Simulation summary

r²SCAN0 run on Y3AlO6 (No. 36) finished: volume per atom = 12.9 Å3/atom
Boltzmann equation in the hybrid HSE06 run on Zn2TaN3 (No. 36) finished: fractional contribution of the wave-like channel to κ_ph at T = 300 K (BTE, HSE06 force constants) = 0.86 %, highest-to-lowest directional ratio of lattice thermal conductivity κ_l at 300 K obtained by solving the BTE with HSE06 = 1.18, lowest principal lattice thermal conductivity (LTC) at 300 K from an HSE06 phonon BTE calculation = 20.47 W/(m K), mean relative phonon linewidth at 300 K (BTE, HSE06) = 0.98 %, orientationally averaged κ_ph at T = 300 K from the BTE with HSE06 force constants = 21.89 W/(m K), orientation-averaged phonon thermal conductivity at 300 K for a crystallite size of 50 nm, calculated with the HSE06 hybrid functional = 8.1 W/(m K)
r²SCAN run on Ba2BiNbO6 (No. 148), (0001) slab finished: specific surface energy = 0.64 J m-2
PBEsol run on SrNiAl4 (Pmma) finished: line resistivity at 8 nm linewidth and 300 K (square cross-section) = 40.7 μΩ-cm
r²SCANh run on Bi2TeO6 (No. 14) finished: ΔE_f = -1.23 eV/atom
r²SCAN run on Mn3Ir5 (Cmmm) finished: ΔE_f = -0.33 eV/atom
Boltzmann equation in the hybrid HSE06 run on NiAsO3 (No. 162), temperature: 300 (remark: without scattering by spins) finished: orientationally averaged κ_ph at T = 300 K from the BTE with HSE06 force constants = 17.80 W/(m K), lowest principal lattice thermal conductivity (LTC) at 300 K from an HSE06 phonon BTE calculation = 15.27 W/(m K), highest-to-lowest directional ratio of lattice thermal conductivity κ_l at 300 K obtained by solving the BTE with HSE06 = 1.25
DD-r²SCANH with spin-orbit coupling run on B-tantala (No. 15) finished: lowest direct band-to-band transition energy minus band gap in DD-r2SCANH = 0.23 eV
r²SCAN run on Hf2NiGa3 (No. 166), (21-31) slab finished: work function Φ = 3.96 eV
r²SCAN run on Pr2Pd3Ge5 (No. 72) finished: B_0 = 109 GPa
HSE06+D3 run on LaHI2 (No. 194) finished: calculated VBM–CBM gap = 3.92 eV
HSE06 run on monoclinic Sr2ScSbO6 finished: calculated E_g (direct) = 5.79 eV
r²SCAN+rVV10 run on CaTi4O9 (No. 85), (001) slab finished: ionization energy = 6.51 eV
r²SCAN+rVV10 run on Ba2Cd2Bi3 (No. 12) finished: net magnetization = 0.00 μB per atom
HSE06 run on RbCuZrTe3 (No. 11) finished: BTE-calculated a-axis lattice thermal conductivity κ_L at T = 300 K at the HSE06 level = 0.43 W/(m K), κ_ph,b (300 K, HSE06 BTE) = 1.41 W/(m K), lattice thermal conductivity along the c axis at 300 K (BTE, HSE06) = 0.44 W/(m K), MFP below which phonons contribute 50% of κ_lat at 300 K (HSE06, BTE) = 8.8 nm, isotropic average of κ_l at 300 K in the absence of isotopic disorder (HSE06 Boltzmann transport calculation) = 0.80 W/(m K), proportion of heat-carrying phonon scattering due to 4-phonon interactions at 300 K (Peierls-Boltzmann equation, HSE06 hybrid functional) = 15.9 %
r²SCAN run on Sc2InAl (No. 225) finished: density = 4.62 g cm⁻³, E_compound − E_competing phases = 53 meV atom⁻¹, cohesive energy per atom = 3.97 eV/atom, total DOS at the Fermi energy = 0.46 per eV per atom